DFT results

AgBrCl in P21/m; HSE06+D3(BJ); computed VBM–CBM gap 0.00 eV
F2 La1 Lu3 N2 Se2 in Cm; DD-r2SCANH+SOC; computed VBM–CBM gap 2.99 eV